Simulation summary

ZrPtNi4 (F-43m) / N12 / density of states N(E) averaged over approximately EF ± 0.2 eV: 0.998 states/eV per atom / G_VRH: 87.31 GPa / Young's modulus (Voigt–Reuss–Hill average): 230.2 GPa / stiffness matrix element C11: 320.5 GPa / stiffness matrix element C12: 156.5 GPa / stiffness matrix element C44: 91.04 GPa
K2NiF4-type O4Sr2V, +2% equibiaxial strain in (001) / r²SCAN+SOC / density of states N(E) averaged over approximately EF ± 0.2 eV: 0.396 states/eV per atom / largest on-site spin moment: 0.995 μ_B / maximum absolute site-resolved orbital moment m_orb: 0.037 μ_B
GaOSc3 (Pm-3m) / HISS+SOC / density of states N(E) averaged over approximately EF ± 0.2 eV: 0.511 states/eV per atom
AsAuPd5 (P4/mmm) / DFT-PBEsol / density of states N(E) averaged over approximately EF ± 0.2 eV: 0.474 states/eV per atom / G_VRH: 55.12 GPa / Young's modulus (Voigt–Reuss–Hill average): 150.2 GPa / stiffness matrix element C11: 233.7 GPa / stiffness matrix element C12: 159.7 GPa / stiffness matrix element C13: 151.0 GPa